First-principles data

Crystal & Symmetry & Case & Functional & Remark & Result & observed \\
\hline
Y$_{2}$Ni$_{6}$B & - & (111)-oriented slab, thickness ≈ 9 Å, indices referred to the ordered cell, Er substituted for the outermost Y & HSE & - & theoretical energy band gap 0.00 eV & - \\
ScInGaN$_{3}$ & P3m1, no. 156 & Zr on the Sc site (site 2 of 2), 1 out of 6 & HSE & doubtful & total spin magnetic moment of the cell 0.500 Bohr magnetons; maximum atom-resolved spin moment 0.106 Bohr magnetons & - \\
Fe$_{2}$Ir(100) slab & C2/m, no. 12 & 12.5 Å thick film & r²SCAN & - & net magnetization 2.28 μ_B/atom & - \\
WMo$_{5}$N$_{3}$ & P3m1, no. 156 & neutral N vacancy (site 1 of 3), 36-site supercell, all Δμ = 0 relative to the elemental phases & HSE & doubtful: it includes the strain energy of another functional's geometry & energy of formation 1.50 eV & - \\
FeAsSe(010) slab & P2$_{1}$/c, no. 14 & 8.7 Å thick film & r²SCAN+rVV10 & - & work function Φ 4.76 eV & - \\
MgHg$_{2}$SeTe$_{2}$ & Cm, no. 8 & - & HSE & - & theoretical energy band gap 0.81 eV & - \\
NbRu$_{2}$Ni & P4/mmm, no. 123 & Ta on the Nb site, 1 out of 8 & r²SCAN & - & unit cell dimension a 3.836 Å; cell parameter along the c axis 3.723 Å; mean distance between the dopant and its 12 nearest neighbours 2.683 Å; lattice volume change on a per-atom basis 0.002 % & - \\
Cs$_{2}$AuSb & Cmcm, no. 63 & Te on the Sb site, 1 out of 8 & r²SCAN & - & unit cell dimension a 11.65 Å; b-axis lattice constant 8.086 Å; cell parameter along the c axis 7.248 Å; mean distance between the dopant and its 2 nearest neighbours 2.955 Å; lattice volume change on a per-atom basis -0.136 % & - \\
zinc-blende BeTe & - & S on the Te site, 1 out of 27 & HSE & - & theoretical largest gap near E$_{F}$ 2.742 eV; theoretical energy gap between occupied and unoccupied states 2.742 eV & undoped BeTe (F-43m): band gap 2.8 eV \\
Sc2GeN & P63/mmc & - & PET-OMat-S (machine-learned potential) & without LO-TO splitting & ω$_{max}$(Γ) 459 cm-1 & - \\
GaAl$_{6}$P$_{3}$As$_{4}$ & Imm2, no. 44 & neutral Al vacancy (site 1 of 6), 28-site supercell, all Δμ = 0 relative to the elemental phases & GGA-PBEsol & - & energy of formation 3.95 eV & - \\
Ba$_{3}$LaO$_{4}$(010) slab & C2/m, no. 12 & 3.8 Å thick film & SevenNet-0 (machine-learned potential) & - & surface energy γ 0.29 J m-2 & - \\
CsTl4I5 & Immm & (010) surface, 10.6 Å film & GGA-PBEsol & - & CBM depth below vacuum 2.65 eV & - \\
Ba$_{3}$ScZr$_{2}$O$_{9}$ & P-3m1, no. 164 & neutral O vacancy (next to 1 Sc and 1 Zr), 30-site supercell, all Δμ = 0 relative to the elemental phases & GGA-PBEsol & - & energy of formation 0.32 eV & - \\
Ti$_{6}$In$_{2}$N & Fm-3m, no. 225 & - & PET-OMat-S (machine-learned potential) & - & bulk elastic modulus 124 GPa & - \\
W$_{6}$Mo$_{3}$Cr$_{3}$C$_{7}$N$_{5}$ & P1, no. 1 & - & vdW-DF2 & doubtful: it includes the strain energy of another functional's geometry & alloy formation enthalpy from the P-62m parent compounds W$_{2}$MoCrN$_{4}$ and W$_{2}$MoCrC$_{4}$ -44.35 meV per atom & - \\
InAl$_{4}$As$_{3}$Sb$_{2}$(010) slab & Imm2, no. 44 & 8.4 Å thick film & PET-OMAD-S (machine-learned potential) & - & surface energy γ 0.63 J m-2 & - \\
AuAl(100) slab & Pnma, no. 62 & 6.2 Å thick film & r²SCAN & - & work function Φ 4.38 eV & - \\
CsBiSTe & R3m, no. 160 & neutral Cs vacancy, 28-site supercell, all Δμ = 0 relative to the elemental phases & GGA-PBEsol & - & energy of formation 2.87 eV & - \\
CaIr2GaSi & P4/nmm & (100) surface, 8.2 Å film & DFT-LDA & - & work function Φ 4.39 eV & - \\
HgZn$_{4}$Se$_{2}$Te$_{3}$ & Cm, no. 8 & neutral Se vacancy (next to 1 Hg and 3 Zn), 30-site supercell & r²SCAN & doubtful: a reported test of magnetic order or of stability may not show what is said of it & mean radial displacement of the defect's first coordination shell (positive outward) 0.004 Å; largest displacement of a host atom 1.927 Å & - \\
PH4I & P4/nmm & Sn substituting for P, 1 in 8 & revTPSS & - & total spin magnetic moment of the cell 1 Bohr magnetons; maximum atom-resolved spin moment 0.072 Bohr magnetons & - \\
Sc$_{6}$AlN$_{7}$ & R-3, no. 148 & P on the N site (next to 6 Sc), 1 out of 14 & GGA-PBEsol & - & substitutional energy 3.76 eV & - \\
LaSe$_{2}$ & Immm, no. 71 & - & HSE & - & formation energy -1.94 eV/atom & - \\
Y$_{2}$Pd$_{2}$In(100) slab & P4/mbm, no. 127 & 7.7 Å thick film & HISS & doubtful & density of states within about 0.2 eV of the Fermi energy 0.498 states/eV per atom & - \\
YScPt2 & Fm-3m & - & r²SCAN+rVV10 & - & density of states within about 0.4 eV of the Fermi energy 0.547 states/eV per atom & - \\
InAl2N2As & Cm & S substituting for N (site 1 of 4), 1 in 12 & vdW-DF2 & doubtful: it includes the strain energy of another functional's geometry & substitutional energy -0.73 eV & - \\
UCrO$_{4}$(001) slab & P2$_{1}$/c, no. 14 & 8.0 Å thick film & HSE & - & ionization potential 5.55 eV & - \\
Ag5Cu & Amm2 & - & MEAM (force field) & - & Hill shear modulus 34.10 GPa; VRH-averaged elastic modulus E 93.26 GPa; Poisson's ratio (Voigt–Reuss–Hill average) 0.367; aggregate compressional wave velocity V$_{P}$ 3.956 km s⁻¹; isotropic aggregate V$_{S}$ 1.811 km s⁻¹; elastic Debye temperature θ$_{D}$ 240.9 K & - \\
Cd$_{4}$MgZn$_{3}$O$_{8}$ & P1, no. 1 & - & MACE-MPA-0 (machine-learned potential) & - & formation energy -1.49 eV/atom & - \\
La$_{3}$PSe$_{2}$ & C2/m, no. 12 & neutral native P interstitial, 36-site supercell, all Δμ = 0 relative to the elemental phases & HSE & doubtful: it includes the strain energy of another functional's geometry & energy of formation 1.62 eV & - \\
Sc$_{2}$MnS$_{4}$ & I4$_{1}$/amd, no. 141 & Y on the Sc site, 1 out of 8 & GGA-PBEsol & not the ground state & total spin magnetic moment of the cell 20 Bohr magnetons; maximum atom-resolved spin moment 4.111 Bohr magnetons & - \\